HSE12s gives Se-site O in Ga₂SSeTe in Cm, #8 (1/6 substitution) a calculated maximum bandgap in the neighbourhood of the Fermi energy of 1.661 eV and a calculated E_LUMO − E_HOMO of 1.661 eV.
DFT (PBEsol) predicts that a neutral W-on-Zr antisite in C₅Ti₃WZr in R3m, #160 (40 atoms per supercell, pure elements as reference) has an energy of formation of 1.05 eV.
hybrid DFT (HSE06) predicts that PdRhSe3 in R-3 has a density of states within about 0.2 eV of the Fermi energy of 0.467 states/eV per atom.
r²SCAN+SOC predicts that a (100)-oriented Ga₂Mo₂Ti surface in P4/mbm, #127 (10.0 Å thin film) has a density of states within about 0.2 eV of the Fermi energy of 0.720 states/eV per atom.
OFR2 gives Cu₅Pd₃ in Cmmm, #65 (remark: doubtful: it includes the strain energy of another functional's geometry) a formation enthalpy of -0.09 eV per atom.
HISS gives CrNb₄Si₃ in I4/mcm, #140 a calculated energy gap of 0.00 eV.
Measurements on NiCo (Fm-3m) find an ordered moment of 1.8 μB (for Co, neutron diffraction). hybrid DFT (HSE06) predicts that NiCo in P2/m has a density of states within about 0.4 eV of the Fermi energy of 0.309 states/eV per atom, a spin polarisation in the vicinity of the Fermi level of -36.80 % and a highest spin magnetic moment among all atomic sites of 2.131 μ_B.
DFT (PBEsol) gives As₂Ga₃InSb₂ in Cmm2, #35 a formation enthalpy of -0.16 eV per atom.
DFT (r2SCAN) predicts that Cd₅HgSe₆ in R3, #146 has a unit-cell parameter a of 7.525 Å and a c-axis lattice parameter of 21.28 Å.
DFT (PBEsol) predicts that a (010)-oriented As₂AuIn surface in C2/m, #12 (7.4 Å thin film) has a density of states within about 0.2 eV of the Fermi energy of 0.349 states/eV per atom.
r²SCAN+SOC predicts that a neutral Au self-interstitial in AuBa₂Ga₄Pt₃ in P4̄m2, #115 (30 atoms per supercell, pure elements as reference) (remark: doubtful: it includes the strain energy of another functional's geometry) has an energy of formation of 0.88 eV.
HSEsol+SOC predicts that Ca3Pd4Bi2 in C2/m has a density of states within about 0.2 eV of the Fermi energy of 0.245 states/eV per atom.